Computed values

vacuum-separated ZrO<sub>2</sub> (100) slab containing 6 cation planes and constructed from the antipolar orthorhombic structure (space group Pbca), indexed on a 10.1 × 5.3 × 5.1 Å cell, at -3% biaxial strain, bare by r2SCAN+rVV10 (remark: the same calculation in HSE06 missed its lab check; it may have no barrier to the lower form; only metastable; the k-mesh can miss a band edge) => ionisation energy I from bulk E<sub>v</sub> at the face with higher E<sub>vac</sub> 8.05 eV, IP (bulk VBM, lower-vacuum-level side) 8.02 eV
a free-standing (011) film of 8 cation layers cut from non-polar orthorhombic (Pbcn) Hf0.5Zr0.5O2, indexed on a 4.9 × 5.7 × 5.2 Å cell, Hf and Zr in alternate planes, with 3 H2O taken up on each face per 38 Å² cell by r2SCAN+rVV10 (remark: not checked against measurements; sensitive to the arrangement of H; the k-mesh can miss a band edge) => IP (surface with the higher vacuum level) 6.60 eV, depth of the valence band maximum below the lower of the two surface vacuum levels 6.35 eV, electron affinity of the surface with the higher vacuum level 1.60 eV, electron affinity relative to the lower of the film's two vacuum levels 1.35 eV, calculated E<sub>g</sub> (counting any surface states) 5.00 eV
freestanding rutile-type TiO<sub>2</sub> (P42/mnm) nanosheet with (110) faces and a thickness of 6 cation layers, 2×1 cell, bare, doped with 2 Dy for Ti and 1 O vacancy per 38 Å² cell, dopants in the second cation layer by one-shot HSE06 on r2SCAN+rVV10 orbitals and geometries (remark: not checked against measurements; the k-mesh can miss a band edge; 4f levels left out) => ionisation energy at the face closer to the dopants 8.63 eV, ionization energy I of the face farther from the dopants 8.37 eV
a free-standing (-111) film of 6 cation layers cut from monoclinic (P21/c) ZrO2, with 2 H2O taken up on each face, doped with 1 Al for Zr and 1 interstitial H per 44 Å² cell, dopants in the middle layers by r2SCAN+rVV10 (remark: not checked against measurements; sensitive to the arrangement of H; the k-mesh can miss a band edge) => IP (surface with the higher vacuum level) 6.61 eV, depth of the valence band maximum below the lower of the two surface vacuum levels 6.37 eV, electron affinity of the surface with the higher vacuum level 2.48 eV, electron affinity relative to the lower of the film's two vacuum levels 2.23 eV, calculated E<sub>g</sub> (counting any surface states) 4.14 eV
freestanding (111)-oriented film of R3-phase HfO<sub>2</sub> (5 cation layers thick), indexed on a 5.1 × 5.1 × 5.1 Å cell, with 2 × (O replaced by 2 F) on each face per 44 Å² cell, faces named by its polarization as cut by r2SCAN+rVV10 (remark: not checked against measurements; the film left that phase as it relaxed, and what it became depends on the search; the k-mesh can miss a band edge) => ionization energy (IE) of the surface toward which the polarization points 9.46 eV, ionization potential (IP) of the negative polar face 9.46 eV, electron affinity χ of the positively poled surface 4.03 eV, EA of the negatively polarized surface 4.03 eV, calculated E<sub>g</sub> (counting any surface states) 5.43 eV
Pca2_1 Hf<sub>0.5</sub>Zr<sub>0.5</sub>O<sub>2</sub> (100) slab in vacuum (6 cation layers), polar axis c, Hf and Zr in alternate planes, 1×2 cell, bare, doped with 2 Dy for Hf and 1 O vacancy per 51 Å² cell, dopants in the outermost cation layer at the face with the lower vacuum level before doping by r2SCAN+rVV10 (remark: not checked against measurements; the doped film is only metastable; the k-mesh can miss a band edge; 4f levels left out) => IE at the face with the higher vacuum level in the undoped film 7.59 eV, IP (face with the lower vacuum level prior to doping) 6.43 eV, electron affinity at the face with the higher vacuum level before doping 3.49 eV, EA on the side with the lower vacuum level before dopant incorporation 2.34 eV, calculated E<sub>g</sub> (counting any surface states) 4.09 eV
a free-standing (101) film of 6 cation layers cut from tetragonal (P42/nmc) Hf0.5Zr0.5O2, indexed on a 3.6 × 3.6 × 5.2 Å cell, Hf and Zr in alternate planes, with 2 H2O taken up on each face, doped with 1 Ti for Hf per 45 Å² cell, dopants in the middle layers by one-shot HSE06 on r2SCAN+rVV10 orbitals and geometries (remark: not checked against measurements; the doped film is only metastable; sensitive to the arrangement of H; the k-mesh can miss a band edge) => IE at the face with the higher vacuum level in the undoped film 7.66 eV, IP (face with the lower vacuum level prior to doping) 7.38 eV, electron affinity at the face with the higher vacuum level before doping 2.49 eV, EA on the side with the lower vacuum level before dopant incorporation 2.21 eV, calculated E<sub>g</sub> (counting any surface states) 5.17 eV
m-ZrO<sub>2</sub> (111) slab in vacuum (P21/c, 6 cation layers), bare, doped with 2 La for Zr and 1 O vacancy per 49 Å² cell, dopants in the second cation layer by one-shot HSE06 on r2SCAN+rVV10 orbitals and geometries (remark: not checked against measurements; the k-mesh can miss a band edge) => ionisation energy at the face closer to the dopants 7.21 eV, ionization energy I of the face farther from the dopants 7.86 eV, electron affinity (EA) at the face closest to the dopants 2.00 eV, electron affinity E<sub>ea</sub> of the film face away from the dopants 2.65 eV, calculated E<sub>g</sub> (counting any surface states) 5.21 eV